Calculated properties

Calculations on sodium lutetium sulfide in R-3m (strained +3.6% in shear between [1-100] and [11-20]) with HSE06@PBE yield a theoretical Eg of 3.31 eV.